First-principles data

## Ba4Zr3TiO12 [P4/mmm, tetragonal]
r²SCAN results
shear modulus: 104 GPa
Young's modulus: 258 GPa